Computed values

Within DFT-r2SCAN, a Ga atom (bonded to 4 O; 3.65 Å from the defect) at an O vacancy (charge 0; the missing O was bonded to 3 Ga; nearest metals Ga at 1.5 Å, Ga at 1.7 Å, Ga at 1.9 Å, Ga at 3.6 Å and Ga at 3.6 Å) in amorphous In-Ga oxide (In:Ga = 1:5) (remark: not checked against measurements; a learned potential made the glass; with the core hole its sign may differ) is found to have an initial-state Ga 1s core-level shift (CLS) from the mean Ga binding energy in the defect-free film of 0.15 eV and a ΔEB(Ga 1s, initial state) with respect to the same site in the defect-free cell of -0.15 eV.
A Ga atom (bonded to 4 O; to 5 O without the defect; 2.36 Å from the defect) at interstitial H (charge -1; as a hydroxyl; nearest metals Ga at 2.4 Å, Ga at 2.4 Å, In at 2.8 Å, Ga at 2.9 Å and Ga at 3.0 Å) in amorphous InGaZnO_x (In/Ga/Zn molar ratio 1/2/1) was studied in DFT-r2SCAN (remark: not checked against measurements; a learned potential made the glass; it may ionize in a larger cell; metals trap two of the electrons, and in HSE06 such forms are almost never as stable as charge +1; includes a lasting rearrangement of the glass; without the cell's charged background, about 0.2 eV higher per unit of positive charge; with the core hole its sign may differ), where its initial-state Ga 1s core-level shift (CLS) from the mean Ga binding energy in the defect-free film equals 0.32 eV and its ΔEB(Ga 1s, initial state) with respect to the same site in the defect-free cell equals 0.37 eV.
A Ga atom (bonded to 4 O; 3.70 Å from the defect) at an O vacancy with one H 2.6 Å away (charge -1; as H on metal; the missing O was bonded to 1 Ga and 3 Zn; the metals nearest to the vacant site are Ga at 1.5 Å, Zn at 1.7 Å, Zn at 1.8 Å, Zn at 3.0 Å and Ga at 3.3 Å) in amorphous In-Ga-Zn oxide (In:Ga:Zn = 1:3:2) was studied in DFT-r2SCAN (remark: not checked against measurements; a learned potential made the glass; metals trap two of the electrons, and in HSE06 such forms are almost never as stable as charge +1; without the cell's charged background, about 0.2 eV higher per unit of positive charge; with the core hole its sign may differ), where its initial-state Ga 1s core-level shift (CLS) from the mean Ga binding energy in the defect-free film equals -0.05 eV and its ΔEB(Ga 1s, initial state) with respect to the same site in the defect-free cell equals -0.02 eV.
A Ga atom (bonded to 4 O; 3.67 Å from the defect) at an O vacancy (charge 0; the missing O was bonded to 2 Ga and 2 Zn; nearest metals Ga at 1.5 Å, Zn at 1.6 Å, Zn at 2.3 Å, Ga at 2.7 Å and Ga at 3.5 Å) in amorphous InGaZnO_x (In/Ga/Zn molar ratio 1/3/6) was studied in DFT-r2SCAN (remark: not checked against measurements; a learned potential made the glass; with the core hole its sign may differ), where its initial-state Ga 1s core-level shift (CLS) from the mean Ga binding energy in the defect-free film equals -0.09 eV and its ΔEB(Ga 1s, initial state) with respect to the same site in the defect-free cell equals -0.12 eV.
Within DFT-r2SCAN, a Ga atom (neighbours O at 1.85, 1.92, 1.96, 1.99 and 2.00 Å; nearest metal Zn at 2.85 Å) in amorphous In-Ga-Zn oxide (In:Ga:Zn = 2:1:3) (defect-free, quenched sample 6) (remark: not checked against measurements; a learned potential made the glass) is found to have an initial-state Ga 1s core-level shift (CLS) from the mean Ga binding energy in the defect-free film of -0.29 eV.
A Ga atom (bonded to 5 O; 3.64 Å from the defect) at an O vacancy (charge 0; the missing O was bonded to 1 In, 2 Ga and 1 Zn; nearest metals In at 1.6 Å, Ga at 1.7 Å, Ga at 2.3 Å, Zn at 2.8 Å and Ga at 3.4 Å) in amorphous In-Ga-Zn oxide (In:Ga:Zn = 2:3:1) was studied in DFT-r2SCAN (remark: not checked against measurements; a learned potential made the glass; with the core hole its sign may differ), where its initial-state Ga 1s core-level shift (CLS) from the mean Ga binding energy in the defect-free film equals -0.23 eV and its ΔEB(Ga 1s, initial state) with respect to the same site in the defect-free cell equals 0.08 eV.
A Ga atom (with a share of the trapped electrons; neighbours O at 1.94, 1.96 and 1.99 Å; nearest metal Zn at 2.49 Å; 2.6 Å from the defect) at interstitial H (charge -1; as a hydroxyl; nearest metals Ga at 2.4 Å, Ga at 2.5 Å, Ga at 2.5 Å, Ga at 2.6 Å and Zn at 2.6 Å) in a-GaZnO (Ga:Zn = 5:1) was studied in DFT-r2SCAN (remark: not checked against measurements; a learned potential made the glass; metals trap two of the electrons; includes a lasting rearrangement of the glass; without the cell's charged background, about 0.2 eV higher per unit of positive charge; with the core hole its sign may differ), where its initial-state Ga 1s core-level shift (CLS) from the mean Ga binding energy in the defect-free film equals 0.09 eV and its ΔEB(Ga 1s, initial state) with respect to the same site in the defect-free cell equals 0.28 eV.
Within DFT-r2SCAN, a Ga atom (bonded to 4 O; 3.25 Å from the defect) at interstitial H (charge -1; as H on metal; nearest metals Zn at 1.6 Å, Zn at 1.7 Å, Zn at 2.8 Å, Zn at 3.1 Å and Zn at 3.2 Å) in a-GaZnO (Ga:Zn = 1:5) (remark: not checked against measurements; a learned potential made the glass; usually not the lowest form at this charge; includes a lasting rearrangement of the glass; without the cell's charged background, about 0.2 eV higher per unit of positive charge; with the core hole its sign may differ) is found to have an initial-state Ga 1s core-level shift (CLS) from the mean Ga binding energy in the defect-free film of -0.15 eV and a ΔEB(Ga 1s, initial state) with respect to the same site in the defect-free cell of 0.05 eV.
A Ga atom (bonded to 4 O; to 5 O without the defect; 2.02 Å from the defect) at an O vacancy (charge 0; the missing O was bonded to 1 In and 2 Ga; nearest metals Ga at 1.3 Å, In at 1.9 Å, Ga at 2.0 Å, Zn at 3.3 Å and Ga at 3.4 Å) in amorphous InGaZnO_x (In/Ga/Zn molar ratio 1/4/1) was studied in DFT-r2SCAN (remark: not checked against measurements; a learned potential made the glass; with the core hole its sign may differ), where its initial-state Ga 1s core-level shift (CLS) from the mean Ga binding energy in the defect-free film equals 0.17 eV and its ΔEB(Ga 1s, initial state) with respect to the same site in the defect-free cell equals 0.69 eV.
Within DFT-r2SCAN, a Ga atom (bonded to 4 O; 3.13 Å from the defect) at an O vacancy (charge +2; the missing O was bonded to 3 Ga; nearest metals Ga at 1.9 Å, Ga at 2.2 Å, Ga at 2.6 Å, In at 2.8 Å and Ga at 3.1 Å) in amorphous In-Ga oxide (In:Ga = 1:2) (remark: not checked against measurements; a learned potential made the glass; includes a lasting rearrangement of the glass; without the cell's charged background, about 0.2 eV higher per unit of positive charge; with the core hole its sign may differ) is found to have an initial-state Ga 1s core-level shift (CLS) from the mean Ga binding energy in the defect-free film of 0.25 eV and a ΔEB(Ga 1s, initial state) with respect to the same site in the defect-free cell of 0.05 eV.
Within DFT-r2SCAN, a Ga atom (bonded to 4 O; 3.28 Å from the defect) at interstitial H (charge -1; as H on metal; nearest metals Zn at 1.7 Å, Zn at 1.7 Å, Zn at 3.2 Å, Ga at 3.3 Å and Ga at 3.3 Å) in amorphous Ga-Zn oxide (Ga:Zn = 1:1) (remark: not checked against measurements; a learned potential made the glass; usually not the lowest form at this charge; without the cell's charged background, about 0.2 eV higher per unit of positive charge; with the core hole its sign may differ) is found to have an initial-state Ga 1s core-level shift (CLS) from the mean Ga binding energy in the defect-free film of -0.63 eV and a ΔEB(Ga 1s, initial state) with respect to the same site in the defect-free cell of -0.53 eV.
Within DFT-r2SCAN, a Ga atom (bonded to 4 O; 3.20 Å from the defect) at interstitial H (charge -1; as a hydroxyl; nearest metals Zn at 2.4 Å, Ga at 2.4 Å, Ga at 2.5 Å, Ga at 2.7 Å and In at 2.9 Å) in amorphous In-Ga-Zn oxide (In:Ga:Zn = 3:2:1) (remark: not checked against measurements; a learned potential made the glass; metals trap two of the electrons, and in HSE06 such forms are almost never as stable as charge +1; includes a lasting rearrangement of the glass; without the cell's charged background, about 0.2 eV higher per unit of positive charge; with the core hole its sign may differ) is found to have an initial-state Ga 1s core-level shift (CLS) from the mean Ga binding energy in the defect-free film of -0.18 eV and a ΔEB(Ga 1s, initial state) with respect to the same site in the defect-free cell of 0.04 eV.
A Ga atom (bonded to 4 O; 3.37 Å from the defect) at an O vacancy holding one H (charge +1; as H on metal; the missing O was bonded to 3 In and 1 Zn; nearest metals In at 2.0 Å, Zn at 2.0 Å, In at 2.3 Å, In at 2.4 Å and Ga at 3.2 Å) in amorphous InGaZnO_x (In/Ga/Zn molar ratio 2/1/1) was studied in DFT-r2SCAN (remark: not checked against measurements; a learned potential made the glass; without the cell's charged background, about 0.2 eV higher per unit of positive charge; with the core hole its sign may differ), where its initial-state Ga 1s core-level shift (CLS) from the mean Ga binding energy in the defect-free film equals 0.03 eV and its ΔEB(Ga 1s, initial state) with respect to the same site in the defect-free cell equals 0.04 eV.
A Ga atom (bonded to 5 O; 2.42 Å from the defect) at interstitial H (charge +1; as a hydroxyl; nearest metals Ga at 2.4 Å, Ga at 2.4 Å, Ga at 2.6 Å, Ga at 2.7 Å and Ga at 3.4 Å) in amorphous Ga2O3 was studied in DFT-r2SCAN (remark: not checked against measurements; a learned potential made the glass; without the cell's charged background, about 0.2 eV higher per unit of positive charge; with the core hole its sign may differ), where its initial-state Ga 1s core-level shift (CLS) from the mean Ga binding energy in the defect-free film equals -0.11 eV and its ΔEB(Ga 1s, initial state) with respect to the same site in the defect-free cell equals 0.57 eV.
Within DFT-r2SCAN, a Ga atom (neighbours O at 1.86, 1.88, 1.95, 1.97 and 2.12 Å; nearest metal In at 2.97 Å; 2.2 Å from the defect) at an O vacancy (charge +2; the missing O was bonded to 1 In and 2 Ga; nearest metals Ga at 2.1 Å, Ga at 2.2 Å, In at 2.8 Å, In at 3.4 Å and In at 3.5 Å) in amorphous InGaZnO_x (In/Ga/Zn molar ratio 3/1/1) (remark: not checked against measurements; a learned potential made the glass; without the cell's charged background, about 0.2 eV higher per unit of positive charge; with the core hole its sign may differ) is found to have an initial-state Ga 1s core-level shift (CLS) from the mean Ga binding energy in the defect-free film of 0.10 eV and a ΔEB(Ga 1s, initial state) with respect to the same site in the defect-free cell of 0.42 eV.
A Ga atom (bonded to 4 O; 3.38 Å from the defect) at interstitial H (charge -1; as a hydroxyl; nearest metals Zn at 2.4 Å, Zn at 2.5 Å, Ga at 2.9 Å, Ga at 3.2 Å and In at 3.3 Å) in amorphous InGaZnO_x (In/Ga/Zn molar ratio 3/1/2) was studied in DFT-r2SCAN (remark: not checked against measurements; a learned potential made the glass; it may ionize in a larger cell; metals trap two of the electrons, and in HSE06 such forms are almost never as stable as charge +1; includes a lasting rearrangement of the glass; without the cell's charged background, about 0.2 eV higher per unit of positive charge; with the core hole its sign may differ), where its initial-state Ga 1s core-level shift (CLS) from the mean Ga binding energy in the defect-free film equals -0.18 eV and its ΔEB(Ga 1s, initial state) with respect to the same site in the defect-free cell equals -0.18 eV.
A Ga atom (bonded to 4 O; to 5 O without the defect; 2.81 Å from the defect) at interstitial H (charge -1; as a hydroxyl; nearest metals Zn at 2.5 Å, Ga at 2.5 Å, Zn at 2.6 Å, Ga at 2.7 Å and Zn at 2.8 Å) in amorphous InGaZnO_x (In/Ga/Zn molar ratio 1/1/2) was studied in DFT-r2SCAN (remark: not checked against measurements; a learned potential made the glass; metals trap two of the electrons, and in HSE06 such forms are almost never as stable as charge +1; includes a lasting rearrangement of the glass; without the cell's charged background, about 0.2 eV higher per unit of positive charge; with the core hole its sign may differ), where its initial-state Ga 1s core-level shift (CLS) from the mean Ga binding energy in the defect-free film equals 0.47 eV and its ΔEB(Ga 1s, initial state) with respect to the same site in the defect-free cell equals 0.20 eV.
Within DFT-r2SCAN, a Ga atom (bonded to 5 O; 2.62 Å from the defect) at interstitial H (charge -1; as a hydroxyl; nearest metals In at 2.4 Å, Ga at 2.6 Å, In at 2.8 Å, Ga at 3.1 Å and Ga at 3.3 Å) in a-InGaO (In:Ga = 1:1) (remark: not checked against measurements; a learned potential made the glass; metals trap two of the electrons, and in HSE06 such forms are almost never as stable as charge +1; without the cell's charged background, about 0.2 eV higher per unit of positive charge; with the core hole its sign may differ) is found to have an initial-state Ga 1s core-level shift (CLS) from the mean Ga binding energy in the defect-free film of -0.05 eV and a ΔEB(Ga 1s, initial state) with respect to the same site in the defect-free cell of 0.35 eV.
Within DFT-r2SCAN, a Ga atom (bonded to 4 O; 3.79 Å from the defect) at an O vacancy (charge +2; the missing O was bonded to 2 Ga and 1 Zn; nearest metals Zn at 2.2 Å, Ga at 2.7 Å, Ga at 3.3 Å, Ga at 3.5 Å and Zn at 3.5 Å) in a-GaZnO (Ga:Zn = 2:1) (remark: not checked against measurements; a learned potential made the glass; without the cell's charged background, about 0.2 eV higher per unit of positive charge; with the core hole its sign may differ) is found to have an initial-state Ga 1s core-level shift (CLS) from the mean Ga binding energy in the defect-free film of 0.07 eV and a ΔEB(Ga 1s, initial state) with respect to the same site in the defect-free cell of 0.45 eV.
A Ga atom (with a share of the trapped electrons; neighbours O at 1.88, 1.90 and 1.95 Å; nearest metal In at 2.61 Å; 2.33 Å from the defect) at interstitial H (charge -1; as a hydroxyl; nearest metals Ga at 2.3 Å, In at 2.4 Å, Ga at 2.6 Å, In at 2.6 Å and In at 3.4 Å) in a-InGaO (In:Ga = 3:1) was studied in DFT-r2SCAN (remark: not checked against measurements; a learned potential made the glass; it may ionize in a larger cell; metals trap two of the electrons, and in HSE06 such forms are almost never as stable as charge +1; without the cell's charged background, about 0.2 eV higher per unit of positive charge; with the core hole its sign may differ), where its initial-state Ga 1s core-level shift (CLS) from the mean Ga binding energy in the defect-free film equals 0.08 eV and its ΔEB(Ga 1s, initial state) with respect to the same site in the defect-free cell equals 0.37 eV.